Calculations on Mg2Pd9Sn in P4/mmm with r2SCAN yield a Pd 4d PDOS at E_F (states/eV/Pd atom) of 0.92, a Sn 5s PDOS at E_F (states/eV/Sn atom) of 0.15 and a Sn 5p PDOS at E_F (states/eV/Sn atom) of 0.22.

Calculations on C32H28Co3N6O10 in P-1 with r²SCAN+rVV10 yield a nitrogen 2p occupation number per atom of 3.3, a mean energy of the filled nitrogen 2p states measured from the valence band edge of -6.09 eV, a hydrogen 1s occupation number per atom of 0.6, a mean energy of the filled hydrogen 1s states measured from the valence band edge of -7.09 eV, a cobalt 3d occupation number per atom of 7.2 and a mean energy of the filled cobalt 3d states measured from the valence band edge of -2.15 eV.

Calculations on MgCdMnTe3 in No. 156 with r²SCAN+rVV10 yield a VB1–VB2 splitting in the spin channel of the VBM of 0.03 eV.

Calculations on NiGaRhO4 in No. 91 with r²SCAN+U yield an ab-plane effective electron mass of 0.57 mₑ and an electron m* (∥ c) of 2.4 mₑ.

Calculations on Y3MgPd4 in P4/mmm with r2SCAN yield a ΔH_f of -0.83 eV/atom.

With HSE06, we obtain for Cs4CeF7 in No. 12 a computed band gap E_g of 3.64 eV.

With r²SCAN+rVV10, we obtain for Ba3AsN in No. 62 an electric field gradient V_zz at As of -2.80 ×10²¹ V/m², a (V_xx − V_yy)/V_zz at the As site of 1, an absolute value of the nuclear quadrupole coupling constant of arsenic of 21.0 MHz, a highest NQR transition frequency for As of 12.1 MHz, an electric field gradient V_zz at N of 0.43 ×10²¹ V/m² and a (V_xx − V_yy)/V_zz at the N site of 0.30.

Calculations on C12H19NO4 in No. 4 with r²SCAN+rVV10 yield a ΔH_f of -0.33 eV/atom.